Simulation summary

BiSbO4 in P21/c (-1.5% biaxial strain in the (001) plane) was studied in PBEsol, where its direction-averaged hole mass m_h (harmonic mean) equals 1.150 m₀, its strain energy per atom equals 2.943 meV atom⁻¹ and its mean biaxial stress (tension positive) equals -1.790 GPa.

cubic strontium hafnate was studied in PBE (remark: doubtful), where its direction-averaged hole mass m_h (harmonic mean) equals 1.297 m₀.

Within PBEsol, Ba2H6Zn in I4/mmm is found to have a direction-averaged hole mass m_h (harmonic mean) of 0.299 m₀.

Within r2SCAN+D3(BJ), BrPSn in P3m1 is found to have a direction-averaged hole mass m_h (harmonic mean) of 0.619 m₀.